Computed values

DFT (r2SCAN) predicts that GaN (P63mc) with Ge on 2.08% of the Ga sites (9.2×10²⁰ cm⁻³) (periodic array of neutral dopants, at the undoped r2SCAN lattice) (remark: not checked against measurements) has a spin-orbit correction to the Fermi energy measured from the conduction band minimum of the undoped host with rigid bands at the same electron density of 0.000 eV.

hybrid DFT (HSE06) gives an O vacancy near the interface in HfO₂/SiO₂/Si(001) (2.6 Å into the amorphous SiO2 from interface 1, the upper (001) face of Si against SiO2, total charge 0, reaction: among the atoms of Si-Si + HF, a step that breaks F-H and forms Hf-O, O-Hf, Si-H and Si-F) (remark: one path at one site in one model; a more direct path may be much lower; not checked against measurements) an energy of the transition state with respect to the neutral site plus free HF of 1.26 eV.

HSE06 at r²SCAN's lattice predicts that a defect pair of C incorporated on the Al sublattice and an interstitial H atom in alpha-aluminum(III) oxide (charge 0, C3 symmetry, local vibrational mode: the 3rd highest of 4) (remark: its lab check passed, but had no case like this) has a harm. freq. of 1045 cm⁻¹.

r²SCAN with semicore states gives an O atom (bonded to 1 In and 3 Zn at 1.91 to 2.21 Å) in amorphous In-Zn mixed oxide with a molar In-to-Zn ratio of 1:2 (sample 2, generated by quenching, no defect introduced) (remark: such values missed their lab check; a learned potential made the glass) a ¹⁷O quadrupolar coupling constant C_Q of 4.79 MHz.

PBEsol ΔSCF on r²SCAN+rVV10 geometries gives a surface Zn atom (bonded to 4 O; 0.8 Å below the adsorbate-free surface's top heavy atom) beside intact adsorbed MgCp2 on amorphous InGaZnO4 with 6.9 OH per nm² (coverage 0.86 per nm²) (remark: its lab check passed, but had no case like this; one small patch, and a learned potential made the glass; the surface is metastable, as it has a lower form; partly dissociated, with a bond stretched by over 18%; its calibration, in a metal, may not carry over; a bond of the surface opens) a BE(Zn 2p3/2) relative to E_vac of the surface prior to adsorption (single-line experimental calibration) of 1026.09 eV.

ωB97M-V//ωB97X-D3(BJ) gives the gas-phase reaction Si(CH3)2(N(CH3)2)2 + Si(CH3)(OSiH3)3 → Si(CH3)3(N(CH3)2) + Si(OSiH3)3(N(CH3)2) (second reactant: a molecular model of a methyl; surface modeled: a low-k organosilicate) (remark: not checked against measurements) a ΔrH(298 K) of 4.8 kJ mol⁻¹, a reaction Gibbs energy ΔrG at 100 °C and 1 bar of -2.6 kJ mol⁻¹, a reaction Gibbs energy ΔrG at 200 °C and 1 bar of -4.4 kJ mol⁻¹, a reaction Gibbs energy ΔrG at 300 °C and 1 bar of -6.2 kJ mol⁻¹ and a reaction Gibbs energy ΔrG at 400 °C and 1 bar of -8.0 kJ mol⁻¹.

harmonic transition-state theory on RPBE//rev-vdW-DF2 gives the reaction RuHCl(CO)3* + H* → RuCl(CO)3* + H2* on Ru(0001) (remark: only an estimate, as no saddle converged) a log10 of the site-normalized backward rate constant in s⁻¹ at unit coverages, 300 °C of 9.0.

transition-state theory on ωB97M-V//r²SCAN+rVV10 gives H2 adsorbed on methylated amorphous SiO2 (a model of SiOCH), with 2.8 Si-CH3 and 1.4 OH per nm², carrying the product of O-H* + Ru(cymene)(chd) → O-Ru(cymene)(chd·H)* (1.45 nm² cell, gas at 10 Pa) (remark: not checked against measurements; one patch of a glass that a learned potential made; the slab may have a lower form) a log10 θeq of the intact molecule at 250 °C, neglecting reactions of -7.6.

r²SCAN+rVV10 predicts that pseudomorphic Mg on V(100) (1 monolayer) (remark: the slab's magnetism may be an artefact) has an electron work function of 3.33 eV, a minimum interatomic distance between the first monolayer and substrate V of 2.89 angstrom, a Bader charge q per atom, first atomic layer of 1.13 e and an abs(ms) per atom in the topmost layer, Hirshfeld partitioning of 0.05 μ_B.

transition-state theory on ωB97M-V//r²SCAN+rVV10 gives the reaction [C2H3O2]* + Ru(tmm)(CO)3 → [C2H3O2]Ru(tmm)(CO)2* + CO (Ru(tmm)(CO)3 = tricarbonyl(trimethylenemethane)ruthenium) at a full inhibitor layer of acetic acid (bound by AcOH + OH* → C2H3O2* + H2O; 6.7 per nm²), less one molecule per cell, on a-HfO₂ with an OH site density of 6.7 sites/nm² (cell footprint 1.19 nm², gas pressure set to 10 Pa) (remark: not checked against measurements; an unconfirmed saddle; one patch of a glass that a learned potential made; with estimated vibrations) an Arrhenius activation energy Ea with the adsorbed state as initial state, T = 250 °C of 1.61 eV, a log10 of the rate constant from the adsorbed state in s⁻¹ at 250 °C of -2.3, a log kb (base 10, backward reaction, s⁻¹) at 250 °C of 5.2 and a base-10 logarithm of the reactive sticking coefficient, 250 °C of -15.6.

RPBE//rev-vdW-DF2 gives SiHI* on Co/Si-terminated CoSi₂(110) (remark: the same calculation in rev-vdW-DF2 missed its lab check) a formation energy referenced to gas-phase SiH₄, HI and H₂ of -0.91 eV.

CCSD(T)//ωB97M-V predicts that the gas-phase reaction BMe2(nPr) → BHMe2 + propene (remark: the same calculation in ωB97M-V missed its lab check) has a ΔH‡_298K for a single step of 131.4 kJ mol⁻¹.

r²SCAN+rVV10 gives the reaction MoCl5 → MoCl4* + Cl* at a full inhibitor layer of acetic acid (bound by AcOH + OH* → C2H3O2* + H2O; 4.5 per nm²) on hydroxylated m-ZrO₂(1̄11) with 4.5 × 10¹⁴ bridging OH/cm² (1.33 nm² surface unit cell) (remark: an unconfirmed saddle; other bonds change too) a TS bond length of the reacting Mo–O pair of 2.66 angstrom, a TS bond length of the reacting Cl–Zr pair of 3.11 angstrom, a TS bond length of the reacting Mo–Cl pair of 2.33 angstrom and a TS bond length of the reacting O–Zr pair of 2.42 angstrom.

detailed balance with unit sticking on optB88-vdW//rev-vdW-DF2 predicts that C₆H₆ on Al-terminated Al₃Ti(110) (remark: the same calculation in rev-vdW-DF2 missed its lab check on binding energies) has a log10(k_des/s⁻¹) at 200 °C of 9.5, a log10(k_des/s⁻¹) at 300 °C of 10.4 and a log10(k_des/s⁻¹) at 400 °C of 11.0.

rev-vdW-DF2//r²SCAN+rVV10 gives the etch step (*Si)GeH3 + HF(g) → *SiH + GeH3F(g) (HF breaking the last Ge-Si back bond) on (111) surface of silicon with one H atop every top-layer Si atom (surface unit cell of 1.15 nm²) (remark: r2SCAN+rVV10 missed its lab check on barriers) a ΔE‡ relative to the adsorbed state of 1.78 eV, a transition state energy with respect to the separated reactants of 1.63 eV and an activation energy of the reverse reaction, measured from the adsorbed products of 1.75 eV.

DD-RSH-CAM gives Au incorporated on the Si sublattice in 4H-carborundum (2b site, CN = 4 (C), d_avg = 1.89 Å) (remark: spin-orbit coupling matters here, and is left out; less sure for a partly filled d or f shell) a (2-/3-) CTL above the VBM of 2.77 eV and a (2-/3-) CTL below the CBM of 0.57 eV.

PBE0-D3(BJ) on r²SCAN+rVV10 geometries predicts that the reaction B-O + HF → B-F + H-O of one molecule with one B-O bond in boron-doped amorphous silica (4 B per 15 Si, Si₃₀B₈O₇₂ supercell) (for one 1.38 Å B–O bond selected for low product energy, attacked B coordinated by 3 O, leaving O by 2 B, B–O–B angle 130°) (remark: barely checked against measurements; the glass is a bond-switching model; probably about 0.2 eV too low, to judge by coupled cluster on molecules) has an ETS (vs. free gas + empty glass) of 0.52 eV and a barrier height from the molecule's lowest-energy configuration adjacent to the bond of 0.83 eV.

rev-vdW-DF2 predicts that NH₃ on clean Cu(110) (undissociated, 0.93 molecules/nm²) (remark: the same calculation in r2SCAN+rVV10 missed its lab check) has an adsorption energy (negative if bound) of -0.88 eV.

HSE06 ΔSCF on r²SCAN geometries predicts that a boron–nitrogen divacancy in h-boron nitride (at the measured lattice, charge 0, atom: B with 2 N at 1.44 to 1.49 Å and 1 B at 1.94 Å, 1.3 Å from the defect) (remark: such values missed their lab check, which had only other elements) has a B 1s XPS chemical shift relative to the defect-free host of -0.20 eV.

binary-encounter-Bethe (BEB) theory on Hartree-Fock orbitals with an ωB97M-V threshold gives gaseous ZrCl3(OtBu) (name: (tert-butoxo)trichlorozirconium) (remark: not checked against measurements; Hartree-Fock's electronic state may differ from DFT's) a total ionization cross section at an incident electron energy of 100 eV of 23.6 Å², a total ionization cross section at an incident electron energy of 200 eV of 18.8 Å², a total ionization cross section at an incident electron energy of 500 eV of 11.1 Å² and a total ionization cross section at an incident electron energy of 1000 eV of 6.70 Å².

DFT (r2SCAN) predicts that the CsCl-type RhAl(110) / 4 atomic planes of rock-salt TiN(001) / CsCl-type RhAl(110) junction (stack listed bottom to top, 7:10:7 surface unit cells, maximum strain 1%, twist between close-packed rows of successive crystals 9° then 9°) (remark: an idealized interface) has a net Bader charge of the lower RhAl layer normalised by area of -0.9 e/nm², a Bader charge per area on the TiN (positive = electron deficit) of 1.7 e/nm² and a Bader net charge per unit area, upper RhAl of -0.9 e/nm².

DFT (r2SCAN) predicts that metallic silver (Fm3̄m) (pure shear stress on the (001) plane in the [100] direction) (remark: this method missed its lab check) has a τ_ideal (true shear stress, first peak) of 3.11 GPa and a τ_ideal/G of 0.075.

PBEsol ΔSCF on r²SCAN+rVV10 geometries predicts that a C atom (bonded to O and 2 C, and to Ir of the surface; C-O 1.40 Å, C-C 1.49 to 1.51 Å, C-surface Ir 2.18 Å) of intact adsorbed acetylacetone (enol) on clean Ir(111) (surface coverage 0.98 nm⁻²) (remark: not checked against measurements) has a core-level C 1s binding-energy shift (relative to C bonded to O and 2 C in gaseous Hacac, 1.25, 1.43 and 1.50 Å from its heavy neighbours, after adding the adsorbate-free surface's work function) of -1.89 eV.

r²SCAN+rVV10 predicts that H2 adsorbed on a full inhibitor layer of methoxytrimethylsilane (bound by SiMe3(OMe) → SiC4H11O* + ½ H2; 2.6 per nm²) on clean Mo(110) (1.54 nm² surface unit cell) (remark: the adsorbed molecule has a nearly broken bond) has a supercell dipole moment change due to adsorption, positive when the positive end points to the vacuum of 0.01 e Å, a ΔΦ of -0.01 eV, a zero-point energy correction to the adsorption energy of 0.07 eV and an entropy of adsorption in the harmonic approximation at 250 °C and 1 bar of -108 J/(mol K).